First-principles data

crystal & space group & case & functional & result \\
\hline
AgTa & No. 129 & - & DFT-LDA & average volume per atom 17 Å3/atom \\
SrBaO₂ & No. 166 & (0001)-plane biaxial strain: -4.5%, cell clamped out of plane & GGA-PBE & frequency of the lowest Γ-point optical mode (negative values denote imaginary frequencies) 86.39 cm^-1; average high-frequency dielectric constant 4.175 \\